In2S2Se (C2/c), (001) surface, 6.0 Å film | PBEsol | surface energy: 0.3 J/m2
YNi2Zn4 (P42/mnm) | HSE06 (remark: doubtful: it includes the strain energy of another functional's geometry) | formation energy: -0.4 eV/atom
Al6Ge5 (No. 167), Br_{Ge} defect (4-fold site), 1 out of 20 | SCAN (remark: doubtful: it includes the strain energy of another functional's geometry) | substitution energy: 1.2 eV
Ag12InSn2 (No. 87) | PBEsol | volume: 18 Å³/atom